Simulation summary

- gaseous AsOBr2, name: dibromooxoarsenic: binary-encounter-Bethe (BEB) theory on Hartree-Fock orbitals with an ωB97M-V threshold (remark: not checked against measurements; its ionization threshold is unsure) σ_max (total electron-impact ionization) 11.6 Å², E(σ_max) for electron-impact ionization 68 eV
- gaseous In(OEt)3, name: triethoxoindium: binary-encounter-Bethe (BEB) theory on Hartree-Fock orbitals with an ωB97M-V threshold (remark: not checked against measurements) σ_max (total electron-impact ionization) 24.5 Å², E(σ_max) for electron-impact ionization 84 eV